Simulation summary

Calculations on RuO4 adsorbed on Si(111), with one H on each top Si atom (coverage 0.87 per nm², intact) with r²SCAN+rVV10 (remark: at best metastable, as a reacted form is lower in r2SCAN+rVV10; a bond of the surface opens) yield a vacuum level shift on adsorption of 0.46 eV.